BN (space group F-43m), C on N's site next to Mg on B's site, in its lowest form at each charge; DD-r2SCAN (remark: not checked against measurements); relaxation volume (charge -1, Fermi level at the valence band top) 11.7 Å³; relaxation volume (charge -1, Fermi level at the conduction band bottom) 11.1 Å³; slope of the formation energy with tensile biaxial strain in the (001) plane (charge -1, Fermi level at the valence band top) -469 meV/%; slope of the formation energy with tensile strain under uniaxial stress along [110] (charge -1, Fermi level at the valence band top, minimum over orientations) -263 meV/%; slope of the formation energy with tensile strain under uniaxial stress along [110] (charge -1, Fermi level at the valence band top, maximum over orientations) -211 meV/%
rearranged amorphous Al2O3 with OH, then modified by adding 3.6 HCl per nm², recoil ejection of AlCl(OH2) from the surface, 10.38 eV center-of-mass recoil of AlCl(OH2) along the outward normal, with its Al atom 1.47 Å below the highest atom and 3 Al-O bonds to the substrate, cell area 1.11 nm², T = 0 K, one trajectory; r2SCAN molecular dynamics (remark: may be off, as the trajectory didn't conserve energy well; a learned potential made the glass); gain in potential energy (at 141.47 fs) 6.26 eV; gain in potential energy (at 189.79 fs) 6.82 eV; gain in potential energy (at 247.18 fs) 6.72 eV